formula	symmetry	functional	compression modulus [GPa]
ScAl4N5	R3m	r²SCAN	195
In₂Hf₂Ta₂N₃	P-3m1	r²SCAN	178